Calculated properties

Zr6CrSb2 (No. 189) (uniaxial [1-100] strain of -1.5%, laterally clamped) was studied in HSE, where its electronic density of states near the Fermi level (within about 0.2 eV) equals 0.472 states/eV per atom, its strain-induced change in total energy equals 2.924 meV/atom and its uniaxial stress (+ tensile, − compressive) equals -2.963 GPa. Zn4Hg3Se3Te4 (R3m) was studied in r²SCAN, where its lattice constant a equals 4.317 Å, its unit-cell parameter c equals 75.11 Å, its crystal density equals 6.617 g/cm3, its mean nearest-neighbour (NN) spacing equals 2.616 Å, its shortest bond length from Se to its first coordination sphere equals 2.457 Å and its distance from Se to its farthest first-shell neighbor equals 2.650 Å.